Computed values

Compound & Space group & System & Method & Result \\
\hline
iron cobalt boride (FeCoB₂) & - & thin (010)-oriented layer, ≈8-Å-thick layer, indices in the ordered crystal's lattice basis & GGA-PBEsol & net magnetic moment 0.38 μB/atom \\
zinc-blende SnGe & - & (110) surface, H-passivated thin film, t = 8.8 Å & GGA-PBE & distance between the film's outermost nuclei other than H 6.488 Å; shortest distance between two atoms other than H 2.660 Å \\
GeHf₂O₆ & C222 & - & SevenNet-l3i5 (machine-learned potential) & formation energy -2.74 eV/atom \\
niobium tungsten silicide (NbW₂Si₆) & C2/m & (100) surface, 11.9 Å thick & GGA-PBEsol & work function 4.91 eV \\
bismuth oxytelluride (Bi₂O₂Te) & I4/mmm & (101) surface, 11.5 Å thick & r²SCAN & ionization energy 4.14 eV \\
Ta₂W₂GeSi₇ & Cm & V_{Si}⁰ center (site 3 of 7), calculated in a cell of 36 atoms & r²SCAN & mean outward shift of the defect site's first shell of neighbours 0.002 Å; largest shift of a host atom 0.102 Å \\
monoclinic KO₃Cl & - & (010) surface, 8.4 Å thick & GGA-PBEsol & surface energy 0.19 J/m2 \\
CdMnS2 & R3m & In substituting for Mn, 25% In & revPBE & net spin moment of the cell 14.09 μB; largest spin moment on one atom 4.436 μB \\